Q: What does DFT-r2SCAN give for tetragonal intermetallic ScIr2Ga7 (#139)?
A: The imaginary dielectric function ε2 (interband only) at 0.5 eV is 83, the imaginary dielectric function ε2 (interband only) at 0.75 eV is 40, the imaginary dielectric function ε2 (interband only) at 1 eV is 26, the imaginary dielectric function ε2 (interband only) at 1.25 eV is 18, the imaginary dielectric function ε2 (interband only) at 1.5 eV is 18 and the imaginary dielectric function ε2 (interband only) at 2 eV is 14.

Q: What does DFT-r2SCAN give for orthorhombic scandium germanide (Sc2Ge) (#62)?
A: The bare conduction-electron plasma energy Ep is 1.70 eV, the smallest eigenvalue of the unscreened plasma frequency tensor is 1.16 eV, the lowest plasmon excitation energy is 15.54 eV, the solar absorptivity of the opaque material is 49 %, the fraction of daylight transmitted by a 10-nm-thick film is 26 % and the bandwidth of hyperbolic dispersion is 0.00 eV.

Task: estimate the DFT-r2SCAN result for the 193Ir nuclear gamma resonance (NGR) spectrum of hexagonal Ga3IrRhNiTi3 (#174).
Answer: isomer shift (IS) at the Ir site relative to Ir metal 1.31 mm/s

Task: estimate the r2SCAN+U+rVV10 result for monoclinic rubidium thallium molybdenum chloride (RbTl2MoCl8) (#10).
Answer: hole effective mass along [001] 0.79 m₀ and hole effective mass along b 2.6 m₀

Q: What does DFT-r2SCAN give for trigonal titanium aluminum nitride (Ti6Al2N) (#164)?
A: The number of electrons in occupied 3d states per Ti atom is 2.9, the titanium 3d band centre (filled states only, Fermi level at zero) is -1.55 eV, the number of electrons in occupied 3p states per Al atom is 2.7, the aluminum 3p band centre (filled states only, Fermi level at zero) is -2.34 eV, the number of electrons in occupied 2p states per N atom is 4.1 and the nitrogen 2p band centre (filled states only, Fermi level at zero) is -5.36 eV.

Q: What does DFT-r2SCAN give for Zr2AlSi (Pmmn)?
A: The average Bader volume of Zr is 16.4 Å3, the average Bader volume of Al is 16.6 Å3 and the average Bader volume of Si is 25.7 Å3.

Task: estimate the DFT-r2SCAN result for orthorhombic intermetallic HfZr2Rh (#63).
Answer: main component Vzz of the EFG tensor at Hf -4.33 ×10²¹ V/m², hafnium electric field gradient (EFG) asymmetry parameter 0.18, Hf quadrupolar coupling magnitude 353 MHz, Hf NQR frequency ν_NQR (highest line) 75.4 MHz, main component Vzz of the EFG tensor at Zr 4.78 ×10²¹ V/m² and zirconium electric field gradient (EFG) asymmetry parameter 0.89

Task: estimate the DFT-r2SCAN result for orthorhombic intermetallic TiRh4Ir (#65).
Answer: λ at the reflectance dip 520 nm and minimum reflectance of the dip 68 %

Task: estimate the DFT-r2SCAN result for orthorhombic intermetallic W7Mo5 (#65).
Answer: 450 nm reflectance 55 %, 550 nm reflectance 57 %, 633 nm reflectance 58 % and 650 nm reflectance 57 %

Task: estimate the DFT-r2SCAN result for hexagonal barium platinate (#186).
Answer: bulk modulus B0 71 GPa

Q: What does DFT-r2SCAN give for Er2Au2In (P4/mbm)?
A: The absorption cross section per unit volume of a small sphere in water from 400 to 700 nm is 21 μm²/μm³ and the absorption cross section per unit volume of a small sphere in water from 700 to 1350 nm is 4.2 μm²/μm³.

Q: What does r2SCAN+rVV10 give for triclinic C12H26Br2CaN6O8 (#2)?
A: The bulk modulus B0 is 18 GPa.

Q: What does DFT-r2SCAN give for Bi2ZnZrO6 (R3)?
A: The ΔEf is -2.02 eV atom⁻¹.

Task: estimate the DFT-r2SCAN result for orthorhombic barium nickel silicide (BaNiSi3) (#63).
Answer: theoretical electronic band gap 0.00 eV

Q: What does DFT-r2SCAN give for TiMo2Ge6 (C222)?
A: The ρλ product along the least favorable axis is 41.2 ×10⁻¹⁶ Ω m².

Task: estimate the DFT-r2SCAN result for Y6Ru5Rh (Immm).
Answer: Re(ε) at 633 nm -2.3 and imaginary part of the dielectric constant at a wavelength of 633 nm 11